First-principles data

formula	symmetry	method	ER of the wire-grid polarizer (WGP) at 365 nm [dB]	pass-axis transmittance of the wire grid at 365 nm [%]
TaVIr2Ge2	I-42d	Meep, on r2SCAN with the gap of HSE06	43.2	62
triclinic Zr11VO24	P1	Meep, on r2SCAN+U with the gap of HSE06	0.1	96
tetragonal Sc2NbVIr4Sb4	I-4	Meep, on r2SCAN with the gap of HSE06	52.0	56
orthorhombic NdCuO3	Pnma	Meep, on r2SCAN+U with the gap of HSE06	14.2	69